Computed values

Ca3NiGe3 (calcium nickel germanide) (C2/m, monoclinic) / r2SCAN / elastic constant (C46): 10.0 GPa